- Co(0001) with a single adatom, reaction Co(tfac)* + Htfac(g) → Co(tfac)2* + 0.5 H2(g) (tfac = trifluoroacetylacetonate) at the added Co atom (originally bonded to 3 Co), in-plane supercell area: 1.31 nm2: r2SCAN+rVV10 (remark: not checked against measurements; crowded by its periodic images) ligand-uptake reaction energy -2.42 eV
- gas-phase dissociation PCl2(OtBu)⁺ → PCl2 + OtBu⁺ (rearranged): ωB97M-V//ωB97X-D3(BJ) (remark: not checked against measurements) fragmentation energy at 0 K 0.70 eV
- W on Ga's site with added H near the interface of amorphous Al2O3 on amorphous InGa3Zn2O8, 0.6 Å into the amorphous InGa3Zn2O8 from interface 1: r2SCAN (remark: one site in one model; shallow levels aren't counted; the passivant doesn't stay bonded at the defect; includes a wider rearrangement of the stack) charge state stable throughout the band gap of amorphous InGa3Zn2O8 4 e
- anatase cell of 8 TiO2 units with 1 of its titanium atoms replaced by tin, (101) film at +2% biaxial strain, space group Cm, the ideal anatase cell's axes, single domain at 0 K and fixed strain: r2SCAN+rVV10 with PBEsol's Born charges and ε∞ (remark: this method missed its lab check) average static dielectric constant 61.7, out-of-plane static dielectric constant 43.4, zero-frequency relative permittivity along a 48.6, static relative permittivity along the b axis 112, c-axis static κ 24.7
- amorphous Ga-Zn mixed oxide with a molar Ga-to-Zn ratio of 5:1, O atom (bonded to 2 Ga and 1 Zn at 1.84 to 1.96 Å), defect-free quenched configuration #2: LAK on r2SCAN geometries (remark: such values missed their lab check; a learned potential made the glass) ¹⁷O NMR quadrupolar coupling parameter C_Q 4.65 MHz
- Cu2O(100) with 5.6 bridging OH per nm² (a model of copper's native oxide), MoCl5 adsorbed on a full inhibitor layer of ethanol (bound by EtOH + OH* → C2H5O* + H2O; 5.6 per nm²), less one molecule per cell,, 1.43 nm² cell: transition-state theory on r2SCAN+rVV10 (remark: not checked against measurements; with estimated vibrations) Arrhenius E_des for intact molecular desorption at 400 °C 1.88 eV, lg(A/s⁻¹) for desorption of the undissociated molecule, T = 400 °C 17.4, base-10 logarithm of the rate constant for desorption of the intact molecule in s⁻¹ at 250 °C -0.7, base-10 logarithm of the rate constant for desorption of the intact molecule in s⁻¹ at 400 °C 3.4, base-10 logarithm of the rate constant for desorption of the intact molecule in s⁻¹ at 550 °C 5.9
- adsorbate-free Ru(0001), O atom (in C13H17HfO; bonded to C and Hf, and to Ru of the surface) of reacted Hf(MeCp)2Me(OMe) (split into C13H17HfO (on Ru) and CH3 (on Ru)), θ = 0.63 nm⁻²: r2SCAN ΔSCF on r2SCAN+rVV10 geometries (remark: not checked against measurements; other products may be lower) core-level O 1s binding-energy shift (relative to O bonded to C and Hf in gaseous Hf(MeCp)2Me(OMe), after adding the adsorbate-free surface's work function) 0.30 eV, initial-state part of the O 1s shift (relative to O bonded to C and Hf in gaseous Hf(MeCp)2Me(OMe), after adding the adsorbate-free surface's work function) 2.62 eV, final-state (screening) part of the O 1s shift (relative to O bonded to C and Hf in gaseous Hf(MeCp)2Me(OMe), after adding the adsorbate-free surface's work function) -2.32 eV
- amorphous Ga2O3 (a-Ga2O3), H atom (of a hydroxyl; nearest O at 0.969 and 2.17 Å; its O has Ga at 1.90 Å (which has 5 O), Ga at 2.01 Å (6 O)) at interstitial H (charge +1; as a hydroxyl; nearest metals Ga at 2.3 Å, Ga at 2.6 Å, Ga at 2.7 Å, Ga at 2.8 Å and Ga at 2.9 Å): LAK on r2SCAN geometries (remark: such values missed their lab check, which had only other elements; a learned potential made the glass; includes a lasting rearrangement of the glass) C_Q(²H) 0.284 MHz, η_Q 0.05
- Se-substitutional Ni in freestanding ML InSe: HSE06 (remark: the same atoms are lower as another defect; such sites, shapes and spins missed their lab check) M_tot (spin only, q = +1) 1 μB, nearest-neighbour Ni–In distance in charge state +1 2.72 angstrom, Bader net charge on nickel in charge state +1 -0.09 e, M_tot (spin only, q = 0) 0.0 μB, nearest-neighbour Ni–In distance in charge state 0 2.53 angstrom, Bader net charge on nickel in charge state 0 -0.23 e
- gas-phase dissociation WO(NMe2)2 → WO(NMe2) + NMe2: PBE0-D3(BJ)//ωB97X-D3(BJ) (remark: not checked against measurements) dissociation energy at 0 K 3.99 eV
- wurtzite AlN (P63mc), interstitial O, charge -2, atom: O with 3 Al at 1.79 Å, part of the defect: r2SCAN ΔSCF (remark: such values missed their lab check) ΔE_B(O 1s) relative to O_N (q = +1) -5.55 eV, initial-state contribution to the O 1s core-level shift relative to substitutional O on the N site in charge state +1 -5.91 eV, final-state contribution to the O 1s core-level shift relative to O on the N site in charge state +1 0.36 eV
- Si(100)-(2×1), with one H on each dimer atom, Ir atom (in C10H14IrO4; bonded to 4 O, and to Si of the surface) of the adsorbed product of the step Si-H* + Ir(acac)3 → Si-Ir(acac)2* + Hacac, coverage 0.85 per nm²: PBEsol ΔSCF on r2SCAN+rVV10 geometries (remark: not checked against measurements; the product may have lower forms; less sure for a transition metal in a compound) core-level Ir 4f7/2 binding-energy shift (relative to Ir bonded to 6 O in gaseous Ir(acac)3) -1.06 eV
- cyclo[CH(SiH)CHCHCHCH]* on Si-terminated NbSi2(10-12): rev-vdW-DF2 q_ads (Bader) -1.21 e, adsorbate-induced work function change, one adsorbate per 1.53 nm² -0.50 eV, upper end of the adsorbate's harmonic vibrational spectrum 3104 cm-1
- B penetration into Ta(110), B areal density 1.6 nm⁻², from the energetically preferred site in the top 2.15 Å to that 2.15–4.3 Å below the surface: rev-vdW-DF2 (remark: not checked against measurements) effective barrier for the overall process, ZPE not included 1.53 eV, ΔZPE‡ -0.03 eV, prefactor of the rate constant at 300 °C 8.9e+12 s⁻¹
- Ir, substitutional Co impurity: r2SCAN (remark: the same calculation in PBEsol missed its lab check) principal value of the isotropic elastic dipole tensor, P (positive = expansive) -5.5 eV
- gas-phase dissociative electron attachment e⁻ + Y(iPr-fmd)2 → Y(iPr-fmd) + iPr-fmd⁻, iPr-fmd: N,N'-diisopropylformamidinato: PBE0-D3(BJ)//ωB97X-D3(BJ) (remark: not checked against measurements) thermodynamic energy threshold E_thr at 0 K 2.91 eV